DFT results

Calculations on a random O atom in reduced-density amorphous InGaZnO₄ (ρ = 5.24 g cm⁻³) (defect-free) with r2SCAN with a full core hole (remark: such values missed their lab check; a learned potential made the glass) yield an O K-edge XAS centroid (528–548 eV, 1 eV broadening, calibrated to the measured ZnO peak, averaged over 64 sites) of 538.52 eV, an O K-edge absorption centroid (528–548 eV, 1 eV broadening, calibrated to the measured ZnO peak, minimum over 64 sites) of 538.01 eV, a center of gravity of the O K-edge absorption spectrum between 528 and 548 eV (broadened by 1 eV, calibrated against the measured peak of ZnO, highest of 64 sites) of 539.19 eV, a 1σ spread of the O K-edge absorption centroid over 64 sites of 0.22 eV, a site-averaged O K-edge NEXAFS centroid for the 6 atoms with a first coordination shell of 2 Ga and 1 Zn (528–548 eV window, 1 eV broadening, calibrated to the experimental peak position of ZnO) of 538.67 eV and a normalized first moment of the O K-edge absorption spectrum over 528–548 eV (1 eV broadening, calibrated to the measured ZnO peak, 3-site average for O bound to 3 Ga) of 539.02 eV.
With r2SCAN+rVV10, we obtain for a slab model of the monoclinic HfO₂ (110) surface (P21/c, free-standing, 8 cation layers) (with 3 HCl taken up on each face per 38 Å² cell) (remark: not checked against measurements) an energy above the monoclinic bulk (space group P21/c), with HCl referenced to the free molecule at 0 K of -52.4 meV per cation.